First-principles data

Q: What does DFT (r2SCAN) give for Y3Co2(10-11) (#164) (d_slab = 9.8 Å)?
A: The density of states within about 0.2 eV of the Fermi level is 0.752 states/eV per atom.

Task: estimate the hybrid DFT (HSE06) result for the (110) surface of ScHfIrCu (F-43m) (11.4 Å film).
Answer: density of states within about 0.2 eV of the Fermi level 0.533 states/eV per atom

Task: estimate the DFT (r2SCAN) result for Pd3ZnIn2(101) (#123) (d_slab = 12.0 Å).
Answer: density of states within about 0.2 eV of the Fermi level 0.357 states/eV per atom

Q: What does hybrid DFT (HSE06) give for Mg5Zn(110) (#123) (d_slab = 11.2 Å)?
A: The density of states within about 0.2 eV of the Fermi level is 0.432 states/eV per atom.